crystal; space group; measured; theory; remark; result
Gd3InN; Pm-3m; -; DFT-r2SCAN; -; "maximum atomic magnetic moment μ_max 7.02 Bohr magnetons; saturation magnetisation μ_0M_s 2.20 T; absolute DOS spin polarization at E_F 55 %; FM stabilisation energy against the most favourable competing order 14 meV per magnetic atom"
ZrW7S16; R3m; -; HSE06+D3; -; "maximum atomic magnetic moment μ_max 0.14 Bohr magnetons; saturation magnetisation μ_0M_s 0.00 T"
As₄MnRu; P2₁2₁2; -; DFT-r2SCAN; -; "maximum atomic magnetic moment μ_max 3.11 Bohr magnetons; saturation magnetisation μ_0M_s 0.00 T; FM stabilisation energy against the most favourable competing order -19 meV per magnetic atom"
GaNi₄Pt₄; I4/mmm; -; DFT-r2SCAN; -; "maximum atomic magnetic moment μ_max 0.79 Bohr magnetons; saturation magnetisation μ_0M_s 0.36 T; absolute DOS spin polarization at E_F 58 %; FM stabilisation energy against the most favourable competing order 25 meV per magnetic atom"
Fe₆Sn₆Tm; P6/mmm; -; DFT-r2SCAN; 4f moments left out; "maximum atomic magnetic moment μ_max 2.71 Bohr magnetons; saturation magnetisation μ_0M_s 0.00 T; absolute DOS spin polarization at E_F 0.00 %; FM stabilisation energy against the most favourable competing order -8 meV per magnetic atom"
Al₁₆Hf₁₅SrTi₁₆; P-3m1; -; DFT-r2SCAN; -; "maximum atomic magnetic moment μ_max 0.61 Bohr magnetons; saturation magnetisation μ_0M_s 0.00 T; absolute DOS spin polarization at E_F 0.00 %; FM stabilisation energy against the most favourable competing order -9 meV per magnetic atom"
Ag8Cu8Zn8RhSn7Se32; C2; -; r2SCAN+rVV10; -; "maximum atomic magnetic moment μ_max 0.36 Bohr magnetons; saturation magnetisation μ_0M_s 0.00 T; absolute DOS spin polarization at E_F 0.00 %; FM stabilisation energy against the most favourable competing order -11 meV per magnetic atom"
Ag₈Al₈Cd₁₅O₃₂Pd; C2; -; DFT-r2SCAN; the magnetic order is undecided; "maximum atomic magnetic moment μ_max 1.11 Bohr magnetons; saturation magnetisation μ_0M_s 0.03 T; FM stabilisation energy against the most favourable competing order 0.0 meV per magnetic atom"
Fe₄₈MgSn₁₅; Fmm2; -; DFT-r2SCAN; -; "maximum atomic magnetic moment μ_max 2.81 Bohr magnetons; saturation magnetisation μ_0M_s 1.64 T; absolute DOS spin polarization at E_F 21 %; FM stabilisation energy against the most favourable competing order 36 meV per magnetic atom"
Co₃GeSn₅; C2/m; -; DFT-r2SCAN; -; "maximum atomic magnetic moment μ_max 0.91 Bohr magnetons; saturation magnetisation μ_0M_s 0.12 T; absolute DOS spin polarization at E_F 20 %; FM stabilisation energy against the most favourable competing order 15 meV per magnetic atom"
Th2Co17; R-3m; saturation moment per atom 1.27 μB (Th2Zn17 type, 0 K); DFT-r2SCAN; -; "maximum atomic magnetic moment μ_max 1.91 Bohr magnetons; saturation magnetisation μ_0M_s 1.27 T; absolute DOS spin polarization at E_F 69 %; FM stabilisation energy against the most favourable competing order 95 meV per magnetic atom"
GdGeZn; P6₃/mmc; -; DFT-r2SCAN; -; "maximum atomic magnetic moment μ_max 7.11 Bohr magnetons; saturation magnetisation μ_0M_s 0.00 T; absolute DOS spin polarization at E_F 0.00 %; FM stabilisation energy against the most favourable competing order -9 meV per magnetic atom"